Simulation summary

| Formula | Method | Reaction barrier measured from the adsorbed reactant [eV] |
|---|---|---|
| CHCHCCHCH(a) → CHCHCCHC(a) + H(a) on the Rh(100) facet | RPBE//rev-vdW-DF2 | 1.03 |